Sr2Ag [I4/mcm], (101) surface, 13.2 Å film by v2-sregTM → density of states within about 0.2 eV of the Fermi level 0.857 states/eV per atom
rhombohedral Al₃GaPSb₃(112̄0) [R3m, No. 160], d_slab = 4.2 Å by r²SCAN → ionization potential 5.53 eV
L12 Co₃V by optB88-vdW → density of states within about 0.4 eV of the Fermi level 0.994 states/eV per atom
KAgCl3 [C2/c], neutral Cl vacancy (2-fold site), 30-atom cell, from the pure elements by vdW-DF (remark: doubtful: it includes the strain energy of another functional's geometry) → formation energy 1.28 eV
tetragonal rubidium potassium osmium oxide RbK₂OsO₄(100) [I4̄m2, No. 119], d_slab = 12.7 Å by r²SCAN+rVV10 → electron affinity 3.53 eV
rhombohedral intermetallic Sr₃Ni₃Ga₄ [R3m, No. 160] by HSE06 (remark: doubtful: the average over energy may be far from the value at the Fermi level itself, and can even change the other way) → density of states within about 0.4 eV of the Fermi level 0.296 states/eV per atom
W3Mo [I4/mmm], (100) surface, 4.5 Å film by EAM (force field) → surface energy 2.45 J/m²
tetragonal scandium hafnium phosphide Sc₂HfP₂ [P4/mbm, No. 127], Se replacing P, substituted fraction x = 1/16 by HSE06 → density of states within about 0.4 eV of the Fermi level 0.541 states/eV per atom
monoclinic strontium zirconium tin oxide Sr₂ZrSnO₆ [P2₁/c, No. 14] by HISS → calculated smallest direct gap 7.042 eV
rhombohedral intermetallic La₆Rh₂CoAu [R3, No. 146] by GGA-PBEsol → lattice constant a 7.036 Å, lattice constant c 19.60 Å
monoclinic Sc₅SiSe₃S [Cm, No. 8] by HSE06 → volume 19.7 Å³ per atom
tetragonal intermetallic Fe₃Al₅(110) [P4/mmm, No. 123], d_slab = 10.4 Å by r²SCAN+rVV10 (remark: doubtful) → density of states within about 0.2 eV of the Fermi level 0.329 states/eV per atom, spin polarisation near the Fermi level -48.90 %, largest spin moment on one atom 2.249 μB
hexagonal intermetallic MgZrAl [P6̄2m, No. 189] by r²SCAN → volume 19.9 Å³ per atom
tetragonal potassium magnesium hydride K₂MgH₄(001) [I4/mmm, No. 139], d_slab = 13.4 Å by r²SCAN+rVV10 → electron affinity 0.46 eV
orthorhombic hafnium nickel silicide HfNiSi₃(100) [Cmmm, No. 65], d_slab = 7.7 Å by r²SCAN → surface energy 1.47 J/m²
Ti3Rh2Pt2 [C2/m], (001) surface, 12.6 Å film by SG4 → work function 4.34 eV
tetragonal cesium potassium iodide CsK₂I₃ [I4/mmm, No. 139] by HSEsol → shear modulus (Hill average) 5.35 GPa, Young's modulus (Hill average) 13.85 GPa, elastic constant C11 17.93 GPa, elastic constant C12 12.41 GPa, elastic constant C13 3.18 GPa, elastic constant C33 27.43 GPa
monoclinic Ga₃In₅TeSe₇ [Pm, No. 6] by r²SCAN+D3(BJ) → lattice constant a 6.877 Å, lattice constant b 3.951 Å, lattice constant c 16.80 Å
chalcopyrite ZGP [I4̄2d, No. 122], Be replacing Ge, substituted fraction x = 1/10 by rVV10 (remark: doubtful: it includes the strain energy of another functional's geometry) → substitution energy 0.83 eV
tetragonal intermetallic V₂MoPd(110) [P4/mmm, No. 123], d_slab = 10.8 Å by HSE12s+SOC (remark: doubtful: it includes the strain energy of another functional's geometry) → surface energy 2.18 J/m²
orthorhombic silver aluminum fluoride Ag₂AlF₅ [Immm, No. 71] by PET-MAD-S 1.6 (machine-learned potential) → shear modulus (Hill average) 22.83 GPa, Young's modulus (Hill average) 62.09 GPa, Poisson's ratio (Hill average) 0.360, longitudinal speed of sound in a polycrystal 4.379 km/s, transverse speed of sound in a polycrystal 2.050 km/s, elastic Debye temperature 292.9 K
tetragonal intermetallic Pd₂NiAu(110) [P4/mmm, No. 123], d_slab = 5.9 Å by GGA-PBEsol → surface energy 1.81 J/m²
MoIrSi [Pnma] by r²SCAN → density of states within about 0.4 eV of the Fermi level 0.671 states/eV per atom
Zr2TaWC4 [P2/m], neutral C vacancy (next to 1 Ta, 2 W and 3 Zr), 32-atom cell, from the pure elements by GGA-PBEsol → formation energy 0.24 eV
V2Si2O7 [Fd-3m], S substituting for O (next to 4 V), 1 in 28 by HSE06 → substitution energy 5.66 eV
NbRuGe [P-6m2] by r²SCAN → formation energy -0.41 eV per atom
cubic intermetallic MnRuCoSn(110) [F4̄3m, No. 216], d_slab = 8.6 Å by N12 → work function 4.16 eV
Li2PdI6, Mg substituting for Li in a sheet, 1 in 8 by AM05 (remark: doubtful: a missing or small moment may come from starting with too little spin, or none) → work function 5.37 eV
rhombohedral Ti₄C₃Bi(112̄0) [R3̄m, No. 166], d_slab = 6.3 Å by GGA-PBEsol → density of states within about 0.2 eV of the Fermi level 0.674 states/eV per atom
monoclinic Zr₂N₂O(100) [C2/m, No. 12], d_slab = 9.5 Å by GGA-PBEsol → ionization potential 4.23 eV
monoclinic barium calcium tantalum oxide Ba₂CaTaO₆ [C2/m, No. 12], neutral interstitial Ba, 30-atom cell, μi = μi(pure element) by HSE06 (remark: doubtful: it includes the strain energy of another functional's geometry) → formation energy -0.51 eV
trigonal calcium gold indium germanide Ca₃AuIn₃Ge₂ [P31m, No. 157] by SCAN+rVV10 → density of states within about 0.4 eV of the Fermi level 0.196 states/eV per atom